Relaxed structures from a DFT study of H2 adsorbed on Al/Ir-terminated IrAl(110) precovered with 2.9 N(CH3)2 per nm²

They can include metastable forms and reference structures, such as a clean host or a free molecule. Learned potentials proposed many of the starting structures, and made any amorphous part.

A slab (Al32C6H20Ir32N3), relaxed in rev-vdW-DF2 with the first 32 atoms held:
93
Lattice="10.4141 0 0 -3.4714 9.8185 0 0 0 22.5" pbc="T T F"
Ir 0.868 1.227 6
Al 3.471 1.227 6
Ir 6.075 1.227 6
Al 8.678 1.227 6
Al 0 3.682 6
Ir 2.603 3.682 6
Al 5.207 3.682 6
Ir 7.81 3.682 6
Ir -0.868 6.136 6
Al 1.736 6.136 6
Ir 4.339 6.136 6
Al 6.943 6.136 6
Al -1.736 8.591 6
Ir 0.868 8.591 6
Al 3.471 8.591 6
Ir 6.075 8.591 6
Al 0 0 8.126
Ir 2.603 0 8.126
Al 5.207 0 8.126
Ir 7.81 0 8.126
Ir -0.868 2.455 8.126
Al 1.736 2.455 8.126
Ir 4.339 2.455 8.126
Al 6.943 2.455 8.126
Al -1.736 4.909 8.126
Ir 0.868 4.909 8.126
Al 3.471 4.909 8.126
Ir 6.075 4.909 8.126
Ir -2.603 7.364 8.126
Al 0 7.364 8.126
Ir 2.603 7.364 8.126
Al 5.207 7.364 8.126
Ir 0.883 1.202 10.222
Ir 6.081 1.221 10.199
Ir 2.596 3.695 10.214
Ir 7.794 3.687 10.195
Ir -0.833 6.125 10.229
Ir 4.359 6.107 10.213
Ir 0.853 8.599 10.222
Al 3.49 8.606 10.233
Ir 6.104 8.594 10.192
Al 3.457 1.191 10.272
Al 8.688 1.221 10.259
Al 0.016 3.682 10.285
Al 5.201 3.674 10.267
Al 1.741 6.137 10.283
Al 6.937 6.108 10.26
Al -1.723 8.586 10.283
Ir 4.35 2.375 12.236
Ir 7.832 7.28 12.235
Ir 2.707 7.388 12.216
Ir -0.837 2.411 12.258
Al 5.276 7.396 12.349
Ir 4.389 9.808 12.283
Al 1.769 2.461 12.36
Ir 6.115 4.758 12.356
Al 8.679 4.822 12.355
Ir 1.014 4.902 12.37
Ir -0.828 9.669 12.383
Al 7.002 2.375 12.479
Al 1.765 9.774 12.498
Al -0.006 0.025 12.735
Al 3.533 4.938 12.655
Al 0.054 7.302 12.673
N 4.815 4.916 14.181
N 0.406 6.065 14.205
N -2.148 9.807 14.204
H 4.521 2.803 14.391
H -2.383 7.695 14.411
H 2.314 6.969 14.502
H 1.375 2.084 14.63
H -1.564 5.301 14.58
H 4.946 7.007 14.627
C 4.815 3.69 15
C -2.13 8.588 15.029
C 1.555 1.112 15.121
C -0.587 5.429 15.08
C 5.106 6.023 15.101
C 1.544 6.415 15.075
H 5.814 3.486 15.428
H -0.245 4.435 15.417
H 2.589 1.1 15.51
H 2.011 5.508 15.503
H 6.149 5.978 15.461
H -1.134 8.421 15.479
H 5.998 0.274 15.804
H 4.08 3.784 15.825
H -2.884 8.663 15.837
H 1.201 7.063 15.906
H 0.848 1.058 15.972
H 4.429 5.981 15.976
H -0.773 6.061 15.97
H 5.609 0.346 16.446

A slab (Al32C6H20Ir32N3), relaxed in rev-vdW-DF2 with the first 32 atoms held:
93
Lattice="10.4141 0 0 -3.4714 9.8185 0 0 0 22.5" pbc="T T F"
Ir 0.868 1.227 6
Al 3.471 1.227 6
Ir 6.075 1.227 6
Al 8.678 1.227 6
Al 0 3.682 6
Ir 2.603 3.682 6
Al 5.207 3.682 6
Ir 7.81 3.682 6
Ir -0.868 6.136 6
Al 1.736 6.136 6
Ir 4.339 6.136 6
Al 6.943 6.136 6
Al -1.736 8.591 6
Ir 0.868 8.591 6
Al 3.471 8.591 6
Ir 6.075 8.591 6
Al 0 0 8.126
Ir 2.603 0 8.126
Al 5.207 0 8.126
Ir 7.81 0 8.126
Ir -0.868 2.455 8.126
Al 1.736 2.455 8.126
Ir 4.339 2.455 8.126
Al 6.943 2.455 8.126
Al -1.736 4.909 8.126
Ir 0.868 4.909 8.126
Al 3.471 4.909 8.126
Ir 6.075 4.909 8.126
Ir -2.603 7.364 8.126
Al 0 7.364 8.126
Ir 2.603 7.364 8.126
Al 5.207 7.364 8.126
Ir 0.839 1.224 10.192
Al 3.452 1.212 10.233
Ir 6.09 1.219 10.222
Ir 2.584 3.711 10.213
Ir 7.776 3.693 10.229
Ir -0.851 6.131 10.194
Ir 4.346 6.124 10.214
Ir 0.861 8.597 10.199
Ir 6.06 8.616 10.222
Al 8.665 1.232 10.283
Al 0.006 3.71 10.26
Al 5.201 3.681 10.283
Al 1.741 6.145 10.267
Al 6.927 6.136 10.285
Al -1.745 8.597 10.259
Al 3.486 8.627 10.272
Ir 4.235 2.43 12.216
Ir -0.889 2.538 12.235
Ir 2.593 7.444 12.237
Ir 2.554 0.01 12.283
Al 1.667 2.422 12.349
Ir 7.78 7.407 12.258
Ir 7.77 0.149 12.384
Ir 5.928 4.916 12.37
Al -1.737 4.996 12.355
Ir 0.827 5.059 12.356
Al 5.174 7.357 12.36
Al 5.177 0.044 12.498
Al -0.06 7.444 12.479
Al 6.889 2.516 12.673
Al 3.409 4.88 12.656
Al 6.949 9.793 12.734
N 9.092 0.011 14.203
N 6.537 3.753 14.205
N 2.127 4.901 14.181
H 9.327 2.123 14.41
H 2.418 7.014 14.393
H 4.628 2.851 14.502
H 1.994 2.809 14.625
H 8.506 4.517 14.58
H 5.569 7.733 14.629
C 9.075 1.229 15.028
C 2.125 6.126 15.002
C 5.398 3.404 15.075
C 1.835 3.793 15.1
C 7.53 4.389 15.08
C 5.391 8.705 15.121
H 7.187 5.383 15.417
H 1.127 6.329 15.431
H 8.079 1.397 15.479
H 0.792 3.838 15.461
H 4.932 4.311 15.503
H 4.358 8.718 15.512
H 9.83 1.154 15.836
H 2.86 6.031 15.826
H 0.696 9.595 15.77
H 5.74 2.755 15.906
H 2.513 3.834 15.975
H 7.715 3.756 15.97
H 6.099 8.759 15.97
H 1.052 9.541 16.433

A slab (Al32C6H20Ir32N3), relaxed in rev-vdW-DF2 with the first 32 atoms held:
93
Lattice="10.4141 0 0 -3.4714 9.8185 0 0 0 22.5" pbc="T T F"
Ir 0.868 1.227 6
Al 3.471 1.227 6
Ir 6.075 1.227 6
Al 8.678 1.227 6
Al 0 3.682 6
Ir 2.603 3.682 6
Al 5.207 3.682 6
Ir 7.81 3.682 6
Ir -0.868 6.136 6
Al 1.736 6.136 6
Ir 4.339 6.136 6
Al 6.943 6.136 6
Al -1.736 8.591 6
Ir 0.868 8.591 6
Al 3.471 8.591 6
Ir 6.075 8.591 6
Al 0 0 8.126
Ir 2.603 0 8.126
Al 5.207 0 8.126
Ir 7.81 0 8.126
Ir -0.868 2.455 8.126
Al 1.736 2.455 8.126
Ir 4.339 2.455 8.126
Al 6.943 2.455 8.126
Al -1.736 4.909 8.126
Ir 0.868 4.909 8.126
Al 3.471 4.909 8.126
Ir 6.075 4.909 8.126
Ir -2.603 7.364 8.126
Al 0 7.364 8.126
Ir 2.603 7.364 8.126
Al 5.207 7.364 8.126
Ir 0.897 1.221 10.222
Ir 6.097 1.198 10.229
Ir 2.61 3.654 10.192
Ir 7.8 3.696 10.195
Ir -0.86 6.132 10.199
Al 1.728 6.114 10.233
Ir 4.373 6.127 10.213
Ir 0.855 8.602 10.222
Ir 6.06 8.594 10.214
Al 3.48 1.217 10.283
Al 8.684 1.212 10.285
Al 0.009 3.675 10.259
Al 5.232 3.697 10.26
Al 6.949 6.144 10.267
Al -1.706 8.617 10.272
Al 3.472 8.585 10.283
Ir 4.426 2.462 12.235
Ir 2.615 7.258 12.215
Ir -2.524 7.38 12.236
Ir -0.817 2.44 12.258
Al 3.464 4.833 12.349
Ir 0.894 4.865 12.283
Ir 2.757 0.012 12.383
Al 7.026 2.482 12.355
Ir 6.231 4.921 12.356
Ir 4.395 9.682 12.37
Al 6.948 9.785 12.36
Al -1.64 4.88 12.479
Al 0.052 7.351 12.498
Al 1.71 2.452 12.734
Al 5.201 7.296 12.655
Al 1.812 9.788 12.673
N 6.566 0.05 14.205
N 2.187 1.212 14.204
N 5.647 6.095 14.181
H 4.1 2.137 14.411
H 7.543 7.075 14.393
H 2.879 7.768 14.502
H 0.228 0.466 14.63
H 6.632 2.161 14.58
H 3.719 5.274 14.626
C 3.342 1.601 15.029
C 6.803 6.503 15.001
C 1.205 0.619 15.121
C 6.836 1.198 15.08
C 4.7 5.451 15.1
C 3.145 8.678 15.075
H 7.887 1.206 15.417
H 7.328 5.629 15.43
H 3.832 0.717 15.479
H 5.09 4.483 15.461
H 4.155 8.54 15.503
H -1.912 9.467 15.51
H 3.02 2.287 15.837
H 0.113 6.422 15.769
H 6.469 7.164 15.826
H 2.42 8.786 15.906
H 6.177 1.163 15.97
H 1.021 1.304 15.972
H 4.514 6.104 15.975
H -0.066 6.748 16.425

A slab (Al32C6H20Ir32N3), relaxed in rev-vdW-DF2 with the first 32 atoms held:
93
Lattice="10.4141 0 0 -3.4714 9.8185 0 0 0 22.5" pbc="T T F"
Ir 0.868 1.227 6
Al 3.471 1.227 6
Ir 6.075 1.227 6
Al 8.678 1.227 6
Al 0 3.682 6
Ir 2.603 3.682 6
Al 5.207 3.682 6
Ir 7.81 3.682 6
Ir -0.868 6.136 6
Al 1.736 6.136 6
Ir 4.339 6.136 6
Al 6.943 6.136 6
Al -1.736 8.591 6
Ir 0.868 8.591 6
Al 3.471 8.591 6
Ir 6.075 8.591 6
Al 0 0 8.126
Ir 2.603 0 8.126
Al 5.207 0 8.126
Ir 7.81 0 8.126
Ir -0.868 2.455 8.126
Al 1.736 2.455 8.126
Ir 4.339 2.455 8.126
Al 6.943 2.455 8.126
Al -1.736 4.909 8.126
Ir 0.868 4.909 8.126
Al 3.471 4.909 8.126
Ir 6.075 4.909 8.126
Ir -2.603 7.364 8.126
Al 0 7.364 8.126
Ir 2.603 7.364 8.126
Al 5.207 7.364 8.126
Ir 0.883 1.202 10.222
Ir 6.081 1.221 10.199
Ir 2.596 3.695 10.214
Ir 7.794 3.687 10.195
Ir -0.833 6.125 10.229
Ir 4.359 6.107 10.213
Ir 0.853 8.599 10.222
Al 3.49 8.606 10.233
Ir 6.104 8.594 10.192
Al 3.457 1.191 10.272
Al 8.688 1.221 10.259
Al 0.016 3.682 10.285
Al 5.201 3.674 10.267
Al 1.741 6.137 10.283
Al 6.937 6.108 10.26
Al -1.723 8.586 10.283
Ir 4.35 2.374 12.236
Ir 7.832 7.28 12.235
Ir 2.707 7.388 12.216
Ir -0.837 2.411 12.258
Al 5.276 7.396 12.349
Ir 4.389 9.808 12.283
Al 1.769 2.461 12.36
Ir 6.115 4.758 12.356
Al 8.679 4.822 12.354
Ir 1.014 4.902 12.37
Ir -0.827 9.669 12.383
Al 7.002 2.374 12.479
Al 1.766 9.774 12.498
Al -0.006 0.025 12.735
Al 3.533 4.938 12.655
Al 0.054 7.302 12.673
N 4.814 4.916 14.181
N 0.406 6.064 14.205
N -2.148 9.807 14.204
H 4.521 2.802 14.39
H -2.384 7.694 14.41
H 2.314 6.967 14.503
H 1.377 2.083 14.63
H -1.564 5.3 14.58
H 4.947 7.007 14.627
C 4.815 3.69 15
C -2.13 8.588 15.028
C 1.556 1.111 15.122
C -0.587 5.428 15.08
C 5.106 6.023 15.101
C 1.544 6.413 15.076
H 5.813 3.485 15.428
H -0.245 4.434 15.417
H 2.59 1.099 15.51
H 2.01 5.505 15.503
H 6.149 5.977 15.461
H -1.134 8.419 15.478
H 5.908 0.302 15.81
H 4.08 3.784 15.825
H -2.884 8.663 15.837
H 1.202 7.06 15.907
H 0.85 1.057 15.972
H 4.428 5.98 15.975
H -0.773 6.061 15.97
H 5.514 0.384 16.447

A slab (Al32C6H20Ir32N3), relaxed in rev-vdW-DF2 with the first 32 atoms held:
93
Lattice="10.4141 0 0 -3.4714 9.8185 0 0 0 22.5" pbc="T T F"
Ir 0.868 1.227 6
Al 3.471 1.227 6
Ir 6.075 1.227 6
Al 8.678 1.227 6
Al 0 3.682 6
Ir 2.603 3.682 6
Al 5.207 3.682 6
Ir 7.81 3.682 6
Ir -0.868 6.136 6
Al 1.736 6.136 6
Ir 4.339 6.136 6
Al 6.943 6.136 6
Al -1.736 8.591 6
Ir 0.868 8.591 6
Al 3.471 8.591 6
Ir 6.075 8.591 6
Al 0 0 8.126
Ir 2.603 0 8.126
Al 5.207 0 8.126
Ir 7.81 0 8.126
Ir -0.868 2.455 8.126
Al 1.736 2.455 8.126
Ir 4.339 2.455 8.126
Al 6.943 2.455 8.126
Al -1.736 4.909 8.126
Ir 0.868 4.909 8.126
Al 3.471 4.909 8.126
Ir 6.075 4.909 8.126
Ir -2.603 7.364 8.126
Al 0 7.364 8.126
Ir 2.603 7.364 8.126
Al 5.207 7.364 8.126
Ir 0.839 1.224 10.192
Al 3.453 1.212 10.233
Ir 6.09 1.219 10.222
Ir 2.584 3.711 10.213
Ir 7.776 3.693 10.229
Ir -0.851 6.131 10.195
Ir 4.347 6.124 10.214
Ir 0.861 8.597 10.199
Ir 6.06 8.616 10.222
Al 8.665 1.232 10.283
Al 0.006 3.71 10.26
Al 5.201 3.681 10.283
Al 1.741 6.145 10.267
Al 6.927 6.136 10.285
Al -1.745 8.597 10.259
Al 3.486 8.627 10.272
Ir 4.235 2.43 12.216
Ir -0.889 2.538 12.235
Ir 2.592 7.444 12.237
Ir 2.554 0.01 12.283
Al 1.667 2.422 12.349
Ir 7.78 7.407 12.258
Ir 7.771 0.149 12.383
Ir 5.928 4.916 12.37
Al -1.737 4.996 12.355
Ir 0.827 5.06 12.356
Al 5.174 7.357 12.36
Al 5.177 0.044 12.498
Al -0.06 7.444 12.479
Al 6.889 2.516 12.674
Al 3.41 4.88 12.655
Al 6.949 9.793 12.734
N 9.092 0.011 14.204
N 6.537 3.753 14.206
N 2.128 4.901 14.181
H 9.327 2.123 14.411
H 2.421 7.015 14.392
H 4.629 2.85 14.503
H 1.998 2.81 14.626
H 8.506 4.518 14.58
H 5.568 7.734 14.63
C 9.074 1.23 15.029
C 2.128 6.127 15.001
C 5.399 3.404 15.076
C 1.838 3.793 15.1
C 7.53 4.39 15.081
C 5.389 8.706 15.122
H 7.187 5.384 15.417
H 1.13 6.33 15.43
H 8.078 1.397 15.479
H 0.795 3.839 15.461
H 4.932 4.311 15.504
H 4.356 8.718 15.511
H 9.828 1.155 15.837
H 2.863 6.033 15.825
H 0.92 9.556 15.799
H 5.742 2.757 15.907
H 2.515 3.836 15.975
H 7.716 3.758 15.97
H 6.096 8.76 15.971
H 1.302 9.483 16.444

A slab (Al32C6H18Ir32N3), relaxed in rev-vdW-DF2 with the first 32 atoms held:
91
Lattice="10.4141 0 0 -3.4714 9.8185 0 0 0 22.5" pbc="T T F"
Ir 0.868 1.227 6
Al 3.471 1.227 6
Ir 6.075 1.227 6
Al 8.678 1.227 6
Al 0 3.682 6
Ir 2.603 3.682 6
Al 5.207 3.682 6
Ir 7.81 3.682 6
Ir -0.868 6.136 6
Al 1.736 6.136 6
Ir 4.339 6.136 6
Al 6.943 6.136 6
Al -1.736 8.591 6
Ir 0.868 8.591 6
Al 3.471 8.591 6
Ir 6.075 8.591 6
Al 0 0 8.126
Ir 2.603 0 8.126
Al 5.207 0 8.126
Ir 7.81 0 8.126
Ir -0.868 2.455 8.126
Al 1.736 2.455 8.126
Ir 4.339 2.455 8.126
Al 6.943 2.455 8.126
Al -1.736 4.909 8.126
Ir 0.868 4.909 8.126
Al 3.471 4.909 8.126
Ir 6.075 4.909 8.126
Ir -2.603 7.364 8.126
Al 0 7.364 8.126
Ir 2.603 7.364 8.126
Al 5.207 7.364 8.126
Ir 0.883 1.202 10.222
Ir 6.081 1.221 10.199
Ir 2.596 3.694 10.214
Ir 7.794 3.687 10.194
Ir -0.833 6.125 10.228
Ir 4.359 6.107 10.214
Ir 0.852 8.6 10.223
Al 3.489 8.607 10.232
Ir 6.103 8.595 10.191
Al 3.457 1.191 10.273
Al 8.687 1.222 10.259
Al 0.016 3.682 10.284
Al 5.201 3.674 10.267
Al 1.741 6.137 10.282
Al 6.937 6.108 10.26
Al -1.723 8.586 10.283
Ir 4.351 2.374 12.237
Ir 7.833 7.279 12.234
Ir 2.705 7.39 12.214
Ir -0.838 2.412 12.257
Al 5.275 7.397 12.346
Ir 4.387 9.808 12.282
Al 1.77 2.46 12.36
Ir 6.116 4.759 12.355
Al 8.679 4.822 12.354
Ir 1.013 4.901 12.369
Ir -0.83 9.67 12.385
Al 7.002 2.375 12.48
Al 1.765 9.775 12.506
Al -0.008 0.025 12.727
Al 3.533 4.94 12.652
Al 0.056 7.302 12.674
N 4.813 4.925 14.179
N 0.406 6.061 14.205
N -2.159 9.806 14.202
H 4.516 2.813 14.394
H -2.391 7.693 14.405
H 2.319 6.95 14.504
H 1.351 2.082 14.63
H -1.569 5.309 14.579
H 4.946 7.017 14.621
C 4.81 3.702 15.002
C -2.144 8.587 15.025
C 1.534 1.111 15.122
C -0.591 5.428 15.079
C 5.105 6.034 15.096
C 1.545 6.402 15.076
H 5.807 3.497 15.433
H -0.256 4.431 15.412
H 2.565 1.105 15.517
H 2.005 5.49 15.503
H 6.148 5.988 15.457
H -1.151 8.42 15.481
H 4.073 3.8 15.824
H -2.903 8.658 15.829
H 1.208 7.051 15.908
H 0.823 1.052 15.968
H 4.428 5.993 15.971
H -0.772 6.059 15.971
